DFT-r2SCAN predicts that ScMn5Pt6 (Cmmm) has a N(E_F) including spin-orbit coupling of 0.26 per eV per atom and a cohesion energy calculated with SO coupling of 5.07 eV/atom.